Simulation summary

Within HSE06//r²SCAN+rVV10, H-passivated Si(111) (one H per top Si atom) in which 2.6 H/nm² have been swapped for Cl (1.15 nm² cell) (remark: r2SCAN+rVV10 missed its lab check on level shifts) is found to have a change in the vacuum level from the unmodified surface, with potentials aligned deep in the slab of 0.61 eV.
Within RPBE//r²SCAN+rVV10, the hydroxylated monoclinic ZrO₂(1̄11) surface bearing 4.5 bridging OH/nm², after 1.5 OH/nm² were substituted by Br (1.33 nm² cell) is found to have a change in the vacuum level from the unmodified surface, with potentials aligned deep in the slab of 0.73 eV.
Within rev-vdW-DF2//r²SCAN+rVV10, hydroxylated wurtzite ZnO(0001), with 5.6 bridging OH per nm², after replacing 1.8 OH per nm² by Br (1.08 nm² cell) (remark: a rebuilt layer, which a real surface needn't reach; the polar slab has an unscreened field) is found to have a change in the vacuum level from the unmodified surface, with potentials aligned deep in the slab of 1.38 eV.
a rearranged form of bare monoclinic HfO2(001), after replacing 0.9 O per nm² by 2 Br each (1.05 nm² cell) was studied in HSE06//r²SCAN+rVV10, where its change in the vacuum level from the unmodified surface, with potentials aligned deep in the slab equals 0.33 eV.
AlN(10-10), with one OH on each top Al and one H on each top N, after replacing 4.3 OH per nm² by Cl (0.93 nm² cell) was studied in HSE06//r²SCAN+rVV10 (remark: the starting surface has a lower form), where its change in the vacuum level from the unmodified surface, with potentials aligned deep in the slab equals 1.16 eV.
Within HSE06//r²SCAN+rVV10, a rearranged form of amorphous Si3N4 with NH2 and NH, after adsorbing 0.9 HF per nm² (1.16 nm² cell) (remark: a rebuilt layer, which a real surface needn't reach; one patch of a glass that a learned potential made) is found to have a change in the vacuum level from the unmodified surface, with potentials aligned deep in the slab of -0.18 eV.
Within r²SCAN+rVV10, F-modified α-Al₂O₃(0001) with 15.3 nm⁻² bridge-bonded F, after 2:1 F-for-O substitution of 4.4 O nm⁻² (1.37 nm² cell) (remark: a rebuilt layer, which a real surface needn't reach) is found to have a change in the vacuum level from the unmodified surface, with potentials aligned deep in the slab of 0.92 eV.
Within RPBE//r²SCAN+rVV10, a reconstructed, initially bare β-Ga₂O₃(010) surface with 10.2 HF/nm² adsorbed (1.37 nm² cell) (remark: a rebuilt layer, which a real surface needn't reach) is found to have a change in the vacuum level from the unmodified surface, with potentials aligned deep in the slab of -0.34 eV.
HCl-treated TiO₂ anatase (101) (bare before treatment, 0.9 HCl/nm² adsorbed) (1.16 nm² cell) was studied in rev-vdW-DF2//r²SCAN+rVV10, where its change in the vacuum level from the unmodified surface, with potentials aligned deep in the slab equals 0.25 eV.
Within rev-vdW-DF2//r²SCAN+rVV10, initially bare bixbyite In2O3(111), after adsorbing 1.7 HCl per nm² (1.78 nm² cell) is found to have a change in the vacuum level from the unmodified surface, with potentials aligned deep in the slab of -0.07 eV.
HCl-modified GaN(0001) (7.6 HCl adsorbed per nm², top Ga initially 75% OH-capped and 25% H₂O-capped) (1.05 nm² cell) was studied in rev-vdW-DF2//r²SCAN+rVV10 (remark: a rebuilt layer, which a real surface needn't reach; the polar slab has an unscreened field; the starting surface has a lower form), where its change in the vacuum level from the unmodified surface, with potentials aligned deep in the slab equals 1.30 eV.
the surface obtained by adsorbing 12.0 HF per nm² on bare a-InGaZnO₄ (1.16 nm² cell) was studied in r²SCAN+rVV10 (remark: a rebuilt layer, which a real surface needn't reach; one patch of a glass that a learned potential made), where its change in the vacuum level from the unmodified surface, with potentials aligned deep in the slab equals 0.92 eV.
Within HSE06//r²SCAN+rVV10, F-bearing a-SiO₂ in a rearranged geometry after 1:2 exchange of O for F at 2.1 O sites/nm² (1.45 nm² cell) (remark: one patch of a glass that a learned potential made) is found to have a change in the vacuum level from the unmodified surface, with potentials aligned deep in the slab of 0.06 eV.
Si₀.₅Ge₀.₅(100)(2×1) with one H per dimer atom, after H-to-I exchange of 0.8 H/nm² (1.23 nm² cell) was studied in RPBE//r²SCAN+rVV10 (remark: one random arrangement of the alloy; r2SCAN+rVV10 missed its lab check on level shifts), where its change in the vacuum level from the unmodified surface, with potentials aligned deep in the slab equals 0.28 eV.
the initially bare rutile SnO₂(110) surface at HCl coverage of 1.6 nm⁻² (1.29 nm² cell) was studied in RPBE//r²SCAN+rVV10 (remark: sensitive to the slab's thickness), where its change in the vacuum level from the unmodified surface, with potentials aligned deep in the slab equals 0.03 eV.
H adsorbed on clean InP(110), coverage 8.2 nm⁻² (1.47 nm² cell) was studied in r²SCAN+rVV10 (remark: this method missed its lab check on level shifts), where its change in the vacuum level from the unmodified surface, with potentials aligned deep in the slab equals -0.18 eV.
Within RPBE//r²SCAN+rVV10, initially bare Ge(100), with buckled dimers (p(2×2)), after adsorbing 12.5 N per nm² (1.28 nm² cell) (remark: a rebuilt layer, which a real surface needn't reach; r2SCAN+rVV10 missed its lab check on level shifts) is found to have a change in the vacuum level from the unmodified surface, with potentials aligned deep in the slab of 0.11 eV.
Within HSE06//r²SCAN+rVV10, Cl adsorbed on clean GaAs(110), coverage 5.9 nm⁻² (1.35 nm² cell) (remark: a rebuilt layer, which a real surface needn't reach; r2SCAN+rVV10 missed its lab check on level shifts) is found to have a change in the vacuum level from the unmodified surface, with potentials aligned deep in the slab of 1.42 eV.